tetragonal Hg3WN4 [No. 121] | MACE-MPA-0 (machine-learned potential) | mean atomic volume: 16.6 A^3/atom